Simulation summary

| Crystal | Symmetry | Case | Functional | Remark | m$_{e}$* [m_0] |
|---|---|---|---|---|---|
| BiSbTe$_{3}$ | Pnma, orthorhombic | - | PBEsol | doubtful: the gap is so narrow that the bands may be inverted | 0.22 |
| yttrium scandium indium nitride YScIn$_{2}$N$_{4}$ | Cm, monoclinic | shear strain of +4.5% between the [001] and [010] directions | r2SCAN | - | 0.18 |
| h-BN | P6$_{3}$/mmc, hexagonal | +2% (0001) biaxial strain | rev-vdW-DF2 | - | 0.52 |
| Zr$_{3}$Ge$_{3}$N$_{8}$ | Imm2, orthorhombic | +2% strain along the [001] axis, no transverse cell relaxation | PBEsol | - | 0.26 |
| GeSi3O8 | P2/m | +2% biaxial strain in the (001) plane, other dimensions held | LDA | - | 0.39 |
| BaCaYBiO$_{6}$ | F$\bar{4}$3m, cubic | - | LDA | - | 0.37 |
| Pb8S6SeTe | R-3m | -1.5% uniaxial strain along [0001], other dimensions held | SCAN | - | 0.15 |
| MoSSe | P63mc | - | TASK | - | 0.57 |
| ZnSnO2 | P4mm | - | vdW-DF-cx | doubtful | 0.32 |
| Ge$_{2}$BiSb$_{3}$Te$_{8}$ | Pm, monoclinic | -1% (001) biaxial strain | rev-vdW-DF2 | doubtful: the gap is so narrow that the bands may be inverted | 0.12 |
| magnesium cadmium calcium selenide MgCdCa$_{8}$Se$_{10}$ | P3m1, trigonal | - | r2SCAN | - | 0.46 |
| WMoS4 | P-6m2 | -3% biaxial strain in the (0001) plane | GFN1-xTB (tight binding) | doubtful: it relaxed to a cell whose proportions differ from the given one's by over 8% | 1.00 |
| Sr3AsCl3 | Pm-3m | on the lattice of Sr3PCl3 | PBE+D3 | - | 0.40 |
| strontium zinc tin oxide SrZnSn$_{2}$O$_{6}$ | R3, rhombohedral | keeping the ZnCdSn$_{2}$O$_{6}$ lattice | PBEsol | - | 0.25 |
| tetragonal scheelite NaO$_{4}$I | - | - | optB88-vdW | - | 0.51 |
| GeSiO$_{4}$ | I$\bar{4}$m2, tetragonal | keeping the SnSiO$_{4}$ lattice | PBEsol | - | 0.26 |
| GeC$_{5}$ | P3m1, trigonal | +1.2% (0001) biaxial strain | r2SCAN | - | 0.42 |
| SiPCl | P1 | +1.6% uniaxial strain along [001] | PBEsol+D3(BJ) | doubtful | 0.90 |
| SnSi7C8 | R3m | -1% uniaxial strain along [11-20] | GFN1-xTB (tight binding) | doubtful | 0.74 |
| orthorhombic SiSe2 | Ibam | +1.5% biaxial strain in the (100) plane | rev-vdW-DF2 | - | 0.61 |
| InPS2Te2 | C2 | -3% biaxial strain in the (001) plane | r²SCAN+D3(BJ) | - | 0.44 |
| Ga$_{7}$P$_{4}$As$_{3}$ | R3, rhombohedral | - | LDA | - | 0.07 |
| Hf2N2S | P63/mmc | -4.5% biaxial strain in the (0001) plane | revPBE | - | 0.39 |
| SbI$_{3}$ | - | 2D sheet | PBEsol | - | 0.48 |
| LiNbO3-type LiTaO$_{3}$ | - | +2.4% (0001) biaxial strain | PBE | doubtful | 1.01 |
| calcite CaCO3 | R-3c | +1.6% biaxial strain in the (0001) plane, other dimensions held | PBE | doubtful | 1.80 |
| lanarkite-type Pb$_{2}$MoO$_{5}$ | - | under uniaxial strain of -1% in the [010] direction | r2SCAN | - | 1.02 |
| MgCdSn2O6 | R3 | +1.5% biaxial strain in the (10-10) plane, other dimensions held | PBEsol | - | 0.22 |
| Sc$_{2}$Ge$_{2}$Te$_{5}$ | P$\bar{3}$m1, trigonal | - | GLLB-SC | - | 0.49 |
| Ti$_{2}$N$_{2}$O | Imm2, orthorhombic | keeping the Ge$_{2}$N$_{2}$O lattice | PBE+U | - | 0.57 |
| Li$_{2}$TaPO$_{6}$ | R3, rhombohedral | - | PBE | - | 1.20 |
| SiSSe | P3m1, trigonal | - | PBE+D3(BJ) | - | 0.32 |